DFT results

NH$_{2}$ on fluorinated β-Ga$_{2}$O$_{3}$(010) (2.9 terminal F and 8.7 bridging F per nm²), molecularly adsorbed at 0.73 per nm²
functional: r²SCAN+rVV10
remark: the surface is metastable, as it has a lower form
shortest interfacial N-Ga bond, adsorbate N to substrate Ga: 1.96 Å
shortest N-H···F hydrogen bond length, from adsorbate H to acceptor F: 1.80 Å
largest change in N-H bond length on adsorption: -0.010 Å